DFT (r2SCAN) predicts that a He_i center in tetragonal aluminum orthotantalate (I-4m2, tetragonal) has a He–host binding energy for a single guest atom of -1.20 eV, a volume change on inserting one He atom of 2.5 Å3 and a change in total cell magnetisation on addition of one helium atom of 0.00 μB.
DFT (r2SCAN) gives a He_i center in rhombohedral Ga16Os6Lu6Si (R3m, rhombohedral) a He–host binding energy for a single guest atom of -0.52 eV, a volume change on inserting one He atom of 5.0 Å3 and a change in total cell magnetisation on addition of one helium atom of 0.00 μB.